Computed values

* bare Cu(111), surface Cu atom (bonded to 9 Cu, and to 2 C of the adsorbate; 0.1 Å above the adsorbate-free surface's top heavy atom) beside reacted MgCp2 (split into C5H5Mg (on Cu) and C5H5 (on Cu)), coverage 1.14 per nm²: r2SCAN ΔSCF on r2SCAN+rVV10 geometries (remark: its lab check passed, but had no case like this; other products may be lower) core-level Cu 2p3/2 binding energy (from the Fermi level, calibrated to one measured line) 932.76 eV, core-level Cu 2p3/2 binding-energy shift (relative to the substrate's own line) -0.05 eV, initial-state part of the Cu 2p3/2 shift (relative to the substrate's own line) -0.12 eV, final-state (screening) part of the Cu 2p3/2 shift (relative to the substrate's own line) 0.07 eV